{"compound": "substitutional Ti on Ru sites at the RuAl(110)/TiN(111) interface (N-terminated TiN)", "system": "substitution at the most compressed Ru site, coverage one solute per 1.64 nm², 13 and 21 surface cells matched, relative rotation 11.3°, TiN strained 1.7% and -1.2%", "method": "r2SCAN meta-GGA", "remark": "not checked against measurements; an idealized interface, with no sites tried inside the TiN", "solute segregation energy, referenced to a substitutional site in bulk RuAl (negative values favour segregation) [eV]": -1.68}